First-principles data

Crystal & System & Method & Remark & Bader effective charge of rhodium in the ground state [e] & net Bader charge of the core-ionized rhodium atom, core-hole charge included [e] \\
\hline
bare Rh(111) slab & surface Rh atom (bonded to 9 Rh, and to O of the adsorbate; 0.1 Å above the adsorbate-free surface's top heavy atom) beside intact adsorbed H2O2, surface coverage 1.01 nm⁻² & r2SCAN on r2SCAN+rVV10 geometries & at best metastable, as a reacted form is lower & 0.10 & -0.02 \\